Q: What does PET-OMAD-S (machine-learned potential) give for Al₃B₃N₃SbP₂ [P-62m] (remark: doubtful: it includes the strain energy of another functional's geometry)?
A: The energy of mixing ΔE_mix (reference states: AlBNP and AlBNSb, both in space group P-6m2) is -49.45 meV atom⁻¹.